Simulation summary

An oxygen interstitial defect in GaN (gallium(III) nitride) (charge -1, spin 1/2, about Cs symmetry, nucleus: Ga with 5 N at 1.97 to 2.27 Å, 2.27 Å from the atom with the most spin) was studied in r2SCAN on HSE06 geometries (remark: this charge is never the stable one; the isotropic part lacks core polarization; in a test radical the isotropic part was over 25% off the all-electron value), where its A_iso(⁶⁹Ga) equals -97.8 MHz and its anisotropic part (A∥ − a_iso)/2 of the ⁶⁹Ga hyperfine interaction equals 6.21 MHz.